Simulation summary

lithium metatantalate (LiTaO3) in #161, LiNbO3 structure, under uniaxial compressive stress along [0001]
functional: r²SCAN
length of the most stretched Ta–O bond at 10% compressive strain: 2.020 Å
length of the most stretched Ta–O bond at 12% compressive strain: 2.015 Å